A (010)-oriented surface of TaNbCo₂ (P2₁/m, monoclinic) (slab thickness = 5.9 Å) was studied in DFT (r2SCAN), where its mean nearest-neighbor separation equals 2.449 angstrom, its vertical distance between the film's topmost and bottommost nuclei equals 4.055 angstrom and its minimum distance between any two atoms equals 2.430 angstrom.
Within SevenNet-l3i5+D3(BJ) (machine-learned potential), LaAlTaNbO₈ (P2, monoclinic) is found to have a Γ-point frequency of the computational cell's topmost phonon branch of 797.5 cm⁻¹.
Within DFT (r2SCAN), the (11-20) surface of Mg3TiRh4 (R-3m) (4.3 Å film) is found to have a mean nearest-neighbor separation of 2.536 angstrom, a vertical distance between the film's topmost and bottommost nuclei of 2.865 angstrom and a minimum distance between any two atoms of 2.407 angstrom.
Within DFT (r2SCAN), a (001)-oriented surface of BaAuBiSe₃ (P2₁/m, monoclinic) (slab thickness = 9.1 Å) is found to have an electron affinity χ of 3.79 eV.
Within vdW-DF-cx, K₂PdTe₂ (Immm, orthorhombic) is found to have a calculated E_gap of 0.45 eV.
The (001) surface of rock-salt ZrN (Fm-3m) (9.1 Å film) was studied in SevenNet-l3i5 (machine-learned potential), where its surface formation energy equals 1.17 J/m².
Zinc substituting for cobalt (site 1 of 7) in FeCo₇Pd₄ (P3m1, trigonal) (14.3% Zn-doped) was studied in DFT (r2SCAN), where its average DOS within approximately ±0.4 eV of the Fermi level equals 0.733 states/eV per atom, its spin polarization near the Fermi level equals -59.39 %, its total spin magnetic moment of the cell equals 15.38 μB and its maximum site-projected spin moment equals 2.957 μB.
Within DFT (PBEsol), K₂SrZn₂SeS₃ (Cm, monoclinic) is found to have an enthalpy of mixing ΔH_mix from the C2/m end members K₂SrZn₂S₄ and K₂SrZn₂Se₄ of -3.165 meV per atom and a direction-averaged hole mass mh (harmonic mean) of 0.847 mₑ.